Calculated properties

TaSi2 (P6222), Na dissolved, rich limits from the elemental reference phases or the onset of spontaneous vacancy formation, neglecting secondary compound phases by optB86b-vdW on r2SCAN geometries (remark: the same calculation in r2SCAN missed its lab check) -> activation energy for Si-vacancy-mediated diffusion at equilibrium under Ta-rich conditions, referenced to the most stable site 2.12 eV, Si-rich equilibrium activation enthalpy of diffusion via V_Si, with its most stable site as the zero of energy 3.54 eV
MoSi2 (I4/mmm), Li dissolved, rich limits from the elemental reference phases or the onset of spontaneous vacancy formation, neglecting secondary compound phases by RPBE on r2SCAN geometries (remark: the same calculation in r2SCAN missed its lab check; may not be converged with the cell's size; this route is in doubt) -> activation energy for Si-vacancy-mediated diffusion at equilibrium under Mo-rich conditions, referenced to the most stable site 2.41 eV, Si-rich equilibrium activation enthalpy of diffusion via V_Si, with its most stable site as the zero of energy 3.10 eV